DFT results

When Bi2Se3 in P-3m1 is calculated with PBEsol+D3(BJ), the G_H is 20.58 GPa, the Young's modulus (Voigt–Reuss–Hill average) is 54.58 GPa, the C11 is 82.49 GPa, the C12 is 37.65 GPa and the C13 is 38.63 GPa. When Bi2Se3 (R-3m) is measured, the Young's modulus is 70 GPa (film, on c-plane sapphire, approximate, Berkovich nanoindentation).

We ran PET-OMat-S (machine-learned potential) on TiCo2PtAl2 in Amm2 and found that its lowest zone-center optical phonon frequency (negative if imaginary) is 105.2 cm-1.

We ran DFT (r2SCAN) on TaRu2 in P6_422, #181 (at 4 GPa) and found that its N(E) within ~0.2 eV of E_F is 1.134 states/eV per atom.

We ran MACE-MPA-0 (machine-learned potential) on Li2HgSiSSe3 in Cm, #8 and found that its average volume per atom is 23.8 Å³ per atom.